- CsNaBi (#139): r²SCAN net moment 0.00 μB per atom
- Na4CdP2 (#9): r²SCAN net moment 0.00 μB per atom